1. KEr(SO$_4$)$_2$ in No. 14, (021) surface plane, outermost layer K (out of KS), subsurface O, O, K, O, S (out of KS) and S, from the bulk band edges: r2SCAN (remark: 4f levels left out) CBM depth below vacuum 0.49 eV
2. Cd$_4$Te$_3$S in No. 31, (110) surface plane, outermost layer CdS, subsurface CdTe, from the bulk band edges: r2SCAN+rVV10 valence band maximum below the vacuum level 5.58 eV
3. Ba$_2$Mg$_{17}$ in No. 166, (11-20) surface plane, outermost layer Ba$_2$Mg$_5$, subsurface 2 Mg: r2SCAN WF 3.06 eV
4. huntite-type SmFe3(BO3)4, (10-11) slab, terminated by O over O and Fe, from the bulk band edges: HSE06 (remark: 4f levels left out) valence band maximum below the vacuum level 8.27 eV
5. WOF4 in I4, interstitial H, in the growth that favours it most: r2SCAN+rVV10 with HSE06 band edges (remark: further charges may be stable) formation energy at the VBM for charge state +1 -3.21 eV, formation energy at the VBM for charge state 0 0.72 eV, formation energy at the VBM for charge state -1 7.96 eV
6. Rb3Ac2BiS6 in C2/m, Zr on Ac's site: r2SCAN+rVV10 with HSE06 band edges (remark: further charges may be stable) ZPL position for hole capture by a center of charge 0 2.95 eV, relaxation energy for hole capture in charge state 0 0.52 eV, average phonon energy for hole capture in charge state 0 29 meV, HR factor S, lower limit (h⁺ capture, charge state 0) 18.1, classical NMP hole-capture barrier (initial charge state 0) 2.82 eV, emission peak energy for radiative hole capture in charge state 0 2.43 eV
7. PbZrO$_4$ in No. 88, lead vacancy defect: r2SCAN with HSE06 band edges (+1/0) level relative to the valence band maximum 1.77 eV, (+1/0) level's depth below the conduction band minimum 1.20 eV, (0/−1) level relative to the valence band maximum 1.85 eV, (0/−1) level's depth below the conduction band minimum 1.12 eV
8. ScTiSbO$_6$ in No. 163, niobium replacing titanium: r2SCAN with HSE06 band edges ZPL position for hole capture by a center of charge 0 3.68 eV, relaxation energy for hole capture in charge state 0 0.82 eV, average phonon energy for hole capture in charge state 0 77 meV, HR factor S, lower limit (h⁺ capture, charge state 0) 10.7, classical NMP hole-capture barrier (initial charge state 0) 2.47 eV, emission peak energy for radiative hole capture in charge state 0 2.85 eV
9. Tb$_2$Cu$_2$In in No. 127, (110) surface plane, outermost layer half a plane of Tb, subsurface 2 In and, on the other side, outermost layer half a plane of Tb, subsurface Cu: r2SCAN mean specific surface energy 1.37 J/m2, mean surface stress (f$_{xx}$ + f$_{yy}$)/2 (tension positive) 0.8 N/m
10. HfSiO4 in I41/amd, F on O's site next to Ti on Hf's site: r2SCAN (remark: the host may rearrange around F_O(-1)) complex binding energy ((F$_\text{O}$-Ti$_\text{Hf}$)$^{-3}$ formed from F$_\text{O}^{-1}$ + Ti$_\text{Hf}^{-2}$, energy released on pairing) -0.82 eV
11. CaSnO$_3$ in No. 62, tin vacancy defect, in the growth that favours it most: r2SCAN with HSE06 band edges midgap formation energy 7.02 eV
12. Ba2MnZn2As2O2 in I4/mmm, (101) surface, ending in MnO over As and, on the other side, ending in As over Zn: r2SCAN mean specific surface energy 0.80 J/m2, mean surface stress (f$_{xx}$ + f$_{yy}$)/2 (tension positive) 1.1 N/m